formula & symmetry & system & theory & theoretical smallest direct gap [eV] \\
\hline
monoclinic CaHOAt & C2/m, monoclinic & - & DFT (PBEsol) & 2.692 \\
monoclinic Ge$_{3}$S$_{2}$I$_{2}$ & C2/m, monoclinic & two-dimensional (2D) nanosheet, number of layers: 1 & HSE06 hybrid DFT & 1.692 \\
monoclinic LuBiO$_{4}$ (lutetium bismuth oxide) & P2$_{1}$/c, monoclinic & (100) face, thickness t = 7.6 Å & TASK & 1.288 \\
monoclinic SnPtS$_{2}$Se$_{2}$ & Cm, monoclinic & two-dimensional (2D) nanosheet, 4 monolayers & HSE06+D3 & 1.066 \\
trigonal HfZr$_{2}$S$_{6}$ (hafnium zirconium sulfide) & P$\bar{3}$m1, trigonal & (11$\bar{2}$0) face, thickness t = 7.0 Å & DFT (PBEsol) & 0.939 \\
MgCu2SiSSe3 & Cm & (010) surface, 4.0 Å film & HSE12 & 3.698 \\
tetragonal ordered In$_{0.8}$Al$_{0.2}$As (100) surface & I$\bar{4}$, tetragonal & thickness t = 19.0 Å & BEEF-vdW & 0.861 \\
Sn2GeSi2 & C2/m & (100) surface, 10.4 Å film, hydrogen-capped & HSEsol & 0.618 \\
orthorhombic cesium peroxide (110) surface & Cmce, orthorhombic & thickness t = 13.3 Å & HSE06 hybrid DFT & 1.948 \\
rhombohedral LaAuO (lanthanum gold oxide) & R$\bar{3}$m, rhombohedral & (11$\bar{2}$0) face, thickness t = 8.1 Å & r2SCAN meta-GGA & 1.394 \\
tetragonal SrPbSe$_{2}$ (strontium lead selenide) & P4/mmm, tetragonal & (110) face, thickness t = 12.3 Å & HISS+SOC & 1.163 \\
orthorhombic MgHg$_{2}$Se$_{3}$ (magnesium mercury selenide) & Imm2, orthorhombic & - & HSEsol & 0.860 \\
tetragonal Pb$_{4}$CdS$_{5}$ (lead cadmium sulfide) & I4/m, tetragonal & - & DFT-LDA & 0.853 \\
rhombohedral Rb$_{2}$K$_{2}$CdP$_{2}$ (rubidium potassium cadmium phosphide) & R$\bar{3}$m, rhombohedral & (11$\bar{2}$0) face, thickness t = 14.5 Å & DFT (PBEsol) & 0.471 \\
hexagonal BaCdOS (11$\bar{2}$0) surface & P6$_{3}$mc, hexagonal & thickness t = 10.4 Å & HSE06 hybrid DFT & 3.150 \\
monoclinic Rb$_{2}$CdZn$_{2}$S$_{4}$ (rubidium cadmium zinc sulfide) & C2/m, monoclinic & - & HSE06 hybrid DFT & 2.849 \\
trigonal GaAl$_{3}$P$_{3}$As (11$\bar{2}$0) surface & P3m1, trigonal & thickness t = 5.8 Å & HSE06 hybrid DFT & 1.921 \\
Al3B2P4As & Cm & (010) surface, 7.1 Å film & HSE06 hybrid DFT & 1.718 \\
tetragonal K$_{4}$AgCl$_{5}$ (potassium silver chloride) & I4, tetragonal & (110) face, thickness t = 13.5 Å & HLE17 & 4.904 \\
germanium nitride & - & (0001) surface slab, thickness: approx. 8 Å & HSEsol & 1.936 \\
monoclinic InAlS$_{3}$ (indium aluminum sulfide) & C2/m, monoclinic & two-dimensional (2D) nanosheet, number of layers: 1 & HSE06+D3 & 3.069 \\
orthorhombic Sr$_{2}$CdO$_{3}$ (strontium cadmium oxide) & Immm, orthorhombic & (100) face, thickness t = 10.6 Å & HSE06 hybrid DFT & 2.054 \\
tetragonal MgTl$_{2}$SiTe$_{4}$ & I$\bar{4}$2m, tetragonal & - & WC & 0.595 \\
tetragonal silver metaborate (110) surface & I$\bar{4}$2d, tetragonal & thickness t = 8.2 Å & r2SCAN meta-GGA & 1.994 \\